cyclo-CH(O)CH2CHCHCHCHCH2CH adsorbed on Cu(111); r2SCAN+rVV10//rev-vdW-DF2 (remark: the same calculation in rev-vdW-DF2 missed its lab check); formation energy referenced to gas-phase H2O, CH4 and H2: 9.77 eV
CCHCHCC adsorbed on the Ru(10-11) surface; rev-vdW-DF2 (remark: this method missed its lab check); formation energy ΔEf with respect to gaseous CH4 and H2: 4.46 eV
Ti(CH3NCH2)(N(CH3)2)2Cp adsorbed on Al-terminated Al3Ti(110); r2SCAN+rVV10//rev-vdW-DF2 (remark: the same calculation in rev-vdW-DF2 missed its lab check; may include the slab's own magnetism); formation energy relative to Ti(s), CH4(g), NH3(g) and H2(g): 9.94 eV
substitutional N on the O site in amorphous In-Ga-O (In:Ga = 3:1), O site, original bond lengths 1.97 Å (Ga) and 2.12, 2.19, 2.32 Å (In), Fermi energy at the CBM, relative to ½N2 and ½O2; HSE06 (remark: a learned potential made the glass; not checked against measurements, and a related check on crystals missed; a single hole may be bound too weakly; one site in one model); E_form, charge state 0: 4.92 eV
interstitial O2 molecule in 3:2:1 amorphous In-Ga-Zn oxide (ratio In:Ga:Zn), cavity-adjacent position occupied in the 0 charge state by spin-triplet O2, both O atoms uncoordinated by metal, εF at the CBM, chemical potential taken from O2 gas; HSE06 (relaxed in HSE06) (remark: a learned potential made the glass; not checked against measurements, and a related check on crystals missed; without dispersion; one site in one model); E_form, charge state 0: 1.36 eV; E_form, charge state -1: 0.71 eV; E_form, charge state -2: 0.69 eV
self-trapped holes (a peroxide at charge +2) in amorphous In-Zn oxide (In:Zn = 1:2), mean over sites at the top of the valence band, Fermi level at the conduction band minimum, against the perfect film; HISS (remark: a learned potential made the glass; not checked against measurements, and a related check on crystals missed); E_form, charge state +2: 3.73 eV
N_O defect in amorphous In2O3, site: O, original bonds: In 2.10/2.18/2.21/2.22 Å, Fermi level: CBM, reference states: ½N2 and ½O2; HSE06 (remark: a learned potential made the glass; not checked against measurements, and a related check on crystals missed; one site in one model); E_form, charge state +1: 4.51 eV; E_form, charge state -1: 4.32 eV
CH2CCH adsorbed on Si-terminated MnP-type RhSi(011) (axes b < a < c); RPBE//rev-vdW-DF2 (remark: the same calculation in rev-vdW-DF2 missed its lab check); formation energy ΔEf with respect to gaseous CH4 and H2: 4.59 eV